First-principles data

At the r²SCAN level, cubic ZrRu$_3$C (Pm$\bar{3}$m) shows an electrons per atom (filled shells, Zr 4d) of 2.7, a band centre from the Fermi level (filled shells, Zr 4d) of -2.98 eV, an electrons per atom (filled shells, Ru 4d) of 7.1, a band centre from the Fermi level (filled shells, Ru 4d) of -2.93 eV, an electrons per atom (filled shells, C 2p) of 3.1 and a band centre from the Fermi level (filled shells, C 2p) of -6.01 eV.
At the r²SCAN level, Heusler YAu2In (Fm-3m) shows an electrons per atom (filled shells, In 5p) of 2.5 and a band centre from the Fermi level (filled shells, In 5p) of -3.10 eV.